Calculated properties

CsKMnF2Cl4 (I-4m2) by rMS-RPBEl (remark: doubtful: the cell and its end members may not have kept one structure) → ΔH_mix relative to Cs2MnF2Cl4 (I4/mmm) and K2MnF2Cl4 (I4/mmm) 8.818 meV per atom
B3NP2 (Imm2) by PBEsol0 → computed band-gap energy 2.14 eV
kesterite copper zinc tin sulfide, +2.4% biaxial strain in the (001) plane by PET-OMat-S (machine-learned potential) → ΔE vs. the undeformed cell 5.317 meV per atom, direction-averaged in-plane stress σip (positive for tension) 1.704 GPa
TiTaSi2 (Pmc21) by PET-OMat-S (machine-learned potential) (remark: without LO-TO splitting) → highest Γ-point phonon frequency 447 cm-1
PbHgTeSe (Cm) by mTASK (remark: doubtful) → electron band mass 0.52 m0
HfVI6 (hafnium vanadium iodide) (C2/m), +1.5% biaxial strain in the (0001) plane, other dimensions held by r2SCAN+D3(BJ) → highest zone-center phonon frequency of the computed cell 210.3 cm-1, highest spin moment of any atom 2.639 Bohr magnetons, ΔE vs. the undeformed cell 1.212 meV per atom, direction-averaged in-plane stress σip (positive for tension) 0.316 GPa
LiAg2Ga3O6 (lithium silver gallium oxide) (C2/m) by r2SCAN → lowest zone-center optical phonon frequency (negative if imaginary) 86.35 cm-1, mean high-frequency relative permittivity 4.581, long-wavelength refractive index n∞ averaged over polarisation directions 2.140
Be2Zn2STe3 (Pmm2) by PBEsol → computed Eg^dir 1.467 eV
ScGaAl2N4 (P3m1), -0.5% uniaxial strain along [0001] by PET-OMat-S (machine-learned potential) → ΔE vs. the undeformed cell 0.243 meV per atom, uniaxial normal stress (compression negative) -1.250 GPa
CuTiP2 (P4/nmm) by PBEsol+DMFT → maximum dynamically screened moment of a d shell in the paramagnetic state 0.103 Bohr magnetons, largest instantaneous d-shell magnetic moment 1.606 Bohr magnetons, quasiparticle mass renormalisation 1.111
Ga3Al2PAs4 (R3m), -1.6% uniaxial strain along [11-20] by HSE06 (remark: without LO-TO splitting) → highest Γ-point phonon frequency 392 cm-1
Pt-Cu-Ni compound Pt2Cu5Ni (I4/mmm) by HSEsol → cell volume per atom 12.2 Å^3/atom